First-principles data

| compound | system | functional | remark | core-level In 3d5/2 binding-energy shift (relative to In bonded to 3 N in gaseous In(NMe2)3) [eV] |
|---|---|---|---|---|
| clean amorphous InGaZnO4 | In atom (bonded to 3 N, and to 2 O of the surface) of intact adsorbed In(NMe2)3, 0.86 nm⁻² coverage | HSE06 ΔSCF on r2SCAN+rVV10 geometries | not checked against measurements; one small patch, and a learned potential made the glass | 0.62 |